Simulation summary

## orthorhombic YNi4Zn (Cmmm)
r²SCAN results
average Bader charge of Y: 1.72 e
average Bader charge of Ni: -0.42 e
average Bader charge of Zn: -0.03 e

## monoclinic C7H13IO5 (C2)
r²SCAN+rVV10 results
average Bader charge of C: 0.33 e
average Bader charge of H: 0.28 e
average Bader charge of O: -1.20 e
average Bader charge of I: 0.09 e

## SrCu2AlSi (Imm2)
r²SCAN results
average Bader charge of Sr: 1.34 e
average Bader charge of Cu: -0.65 e
average Bader charge of Al: 1.33 e
average Bader charge of Si: -1.39 e

## orthorhombic NH4NiPO4·H2O (Pmn2_1)
r²SCAN+U+rVV10 results
average Bader charge of N: -1.22 e
average Bader charge of H: 0.55 e
average Bader charge of Ni: 1.39 e
average Bader charge of P: 3.86 e
average Bader charge of O: -1.47 e

## tetragonal Ca2NiCu3Sb4 (P-4m2)
r²SCAN results
average Bader charge of Ca: 1.44 e
average Bader charge of Ni: -0.29 e
average Bader charge of Cu: -0.20 e
average Bader charge of Sb: -0.50 e

## ZnC2O4·4H2O (P3121)
r²SCAN+rVV10 results
average Bader charge of Zn: 1.44 e
average Bader charge of H: 0.64 e
average Bader charge of C: 1.74 e
average Bader charge of O: -1.25 e

## trigonal CsLiCeBr6 (P-31c)
r²SCAN+rVV10 results
average Bader charge of Cs: 0.88 e
average Bader charge of Li: 0.91 e
average Bader charge of Ce: 2.06 e
average Bader charge of Br: -0.64 e

## Tl2TeI2Br4 (I4/m)
r²SCAN+rVV10 results
average Bader charge of Tl: 0.70 e
average Bader charge of Te: 1.25 e
average Bader charge of I: -0.35 e
average Bader charge of Br: -0.49 e

## triclinic AmMoO4Br (P-1)
r²SCAN results
average Bader charge of Am: 2.18 e
average Bader charge of Mo: 2.75 e
average Bader charge of O: -1.07 e
average Bader charge of Br: -0.67 e

## monoclinic La6Sb2PTe3 (C2/m)
r²SCAN+rVV10 results
average Bader charge of La: 1.57 e
average Bader charge of Sb: -1.68 e
average Bader charge of P: -1.92 e
average Bader charge of Te: -1.37 e

## tetragonal Zr4RhGa (I422)
r²SCAN results
average Bader charge of Zr: 0.81 e
average Bader charge of Rh: -1.83 e
average Bader charge of Ga: -1.41 e

## triclinic MgNb4VO12 (P1)
r²SCAN+U results
average Bader charge of Mg: 1.76 e
average Bader charge of Nb: 2.85 e
average Bader charge of V: 1.65 e
average Bader charge of O: -1.23 e

## C13H14FIN2 (P-1)
r²SCAN+rVV10 results
average Bader charge of C: 0.18 e
average Bader charge of H: 0.06 e
average Bader charge of N: -1.30 e
average Bader charge of I: 0.18 e
average Bader charge of F: -0.70 e

## rhombohedral TlCu3Te3 (R-3)
r²SCAN+rVV10 results
average Bader charge of Tl: 0.47 e
average Bader charge of Cu: 0.22 e
average Bader charge of Te: -0.37 e

## orthorhombic Mg14ZnSb (Amm2)
r²SCAN results
average Bader charge of Mg: 0.71 e
average Bader charge of Zn: -2.71 e
average Bader charge of Sb: -2.48 e

## Ca2BiCrO6 (P21/m)
r²SCAN+U results
average Bader charge of Ca: 1.60 e
average Bader charge of Bi: 2.59 e
average Bader charge of Cr: 1.89 e
average Bader charge of O: -1.28 e

## orthorhombic SrCaAl2 (Amm2)
r²SCAN results
average Bader charge of Sr: 1.29 e
average Bader charge of Ca: 1.33 e
average Bader charge of Al: -1.31 e

## hexagonal SrIr3Si2 (P6/mmm)
r²SCAN results
average Bader charge of Sr: 1.43 e
average Bader charge of Ir: -1.17 e
average Bader charge of Si: 1.04 e

## orthorhombic C6H7BrO3 (P2_12_12_1)
r²SCAN+rVV10 results
average Bader charge of C: 0.29 e
average Bader charge of H: 0.24 e
average Bader charge of O: -1.12 e
average Bader charge of Br: -0.08 e

## tetragonal V2Co (P4_2/mnm)
r²SCAN results
average Bader charge of V: 0.58 e
average Bader charge of Co: -1.17 e

## tetragonal Pr2Re3Si5 (P4/mnc)
r²SCAN results
average Bader charge of Pr: 1.49 e
average Bader charge of Re: -0.75 e
average Bader charge of Si: -0.15 e

## orthorhombic CaWON2 (Pmc2_1)
r²SCAN results
average Bader charge of Ca: 1.58 e
average Bader charge of W: 2.68 e
average Bader charge of O: -1.29 e
average Bader charge of N: -1.48 e

## rhombohedral CaY2Ir9 (R-3m)
r²SCAN results
average Bader charge of Ca: 1.43 e
average Bader charge of Y: 1.79 e
average Bader charge of Ir: -0.56 e

## monoclinic Zr4CoRh3 (Pm)
r²SCAN results
average Bader charge of Zr: 1.53 e
average Bader charge of Co: -1.22 e
average Bader charge of Rh: -1.63 e